Simulation summary

GGA-PBEsol predicts that monoclinic Ge2SiC [Cm, #8] has a density of states N(E) averaged over approximately EF ± 0.2 eV of 0.086 states/eV per atom. GGA-PBEsol predicts that ZrNiSi2 [Pmn21] (+0.5% biaxial strain in the (001) plane) has a density of states N(E) averaged over approximately EF ± 0.2 eV of 0.280 states/eV per atom, a strain energy per atom of 0.622 meV/atom and an average of the two in-plane principal stresses (tension taken as positive) of 1.540 GPa. GGA-PBE predicts that CuZnS2 [P3m1] (+2% biaxial strain in the (0001) plane) has a density of states N(E) averaged over approximately EF ± 0.2 eV of 0.540 states/eV per atom, a ⟨vF⟩ of 3.478 10⁵ m/s, a strain energy per atom of 6.337 meV/atom and an average of the two in-plane principal stresses (tension taken as positive) of 2.640 GPa. GGA-PBEsol gives an ultrathin sheet of TiSe2 (in-plane εxx = εyy = -0.5%) a density of states N(E) averaged over approximately EF ± 0.2 eV of 0.319 states/eV per atom, a strain energy per atom of 0.325 meV/atom and a mean in-plane 2D stress (positive = tensile) of -0.369 N/m. GGA-PBE gives B1 VC a density of states N(E) averaged over approximately EF ± 0.2 eV of 0.567 states/eV per atom, a ⟨vF⟩ of 4.642 10⁵ m/s, a Voigt–Reuss–Hill shear modulus of 216.8 GPa, a polycrystalline Young's modulus (Hill) of 526.5 GPa, a C11 of 649.1 GPa and a C12 of 136.3 GPa. In the lab, it shows a shear modulus of 157 GPa (298 K) and a Young's modulus of 434 GPa (ceramic, 298 K, self-bonded sintered compact). GGA-PBEsol gives tetragonal Pt5Co4Pd [P4/m, #83] a density of states N(E) averaged over approximately EF ± 0.2 eV of 1.426 states/eV per atom, a spin polarization P close to the Fermi level of -57.94 % and a largest atomic spin magnetic moment of 1.880 Bohr magnetons. r²SCAN predicts that cubic ThFe2 [Fd-3m, #227] has a density of states N(E) averaged over approximately EF ± 0.2 eV of 1.168 states/eV per atom, a spin polarization P close to the Fermi level of -28.05 % and a largest atomic spin magnetic moment of 2.528 Bohr magnetons. GGA-PBEsol gives orthorhombic NbMoN2 [Pmm2, #25] (-3.6% biaxial strain in (001), no Poisson relaxation) a density of states N(E) averaged over approximately EF ± 0.2 eV of 0.343 states/eV per atom, a strain energy per atom of 84.41 meV/atom and an average of the two in-plane principal stresses (tension taken as positive) of -39.12 GPa.